When Ti5SnIn2O2 (I4/mmm, #139) is calculated with BLYP+U, the volume per atom is 18 Å³ per atom.
We ran r²SCAN+rVV10+SOC on La2Pd2Sn (Immm) and found that its volume per atom is 24 Å³ per atom.